Q: What does r2SCAN+rVV10 give for PrRhCd2 [Fm-3m]?
A: The density is 9.14 g/cm³ and the states at Fermi level is 1.039 per eV per atom.

Task: estimate the r2SCAN+rVV10 result for SmOBr [R-3m, No. 166] (temperature: 300).
Answer: lattice thermal conductivity in r2SCAN with dispersion forces at 300 K in the best direction 15.9 W/(m K), mean lattice thermal conductivity with one isotope of each element at 300 K by the Boltzmann equation in r2SCAN 11.46 W/(m K), share of the heat-carrying phonons' scattering that is by four-phonon collisions at 300 K by the Boltzmann equation in r2SCAN 7 % and free path beyond which half of the heat is carried at 300 K by the Boltzmann equation in r2SCAN 53.5 nm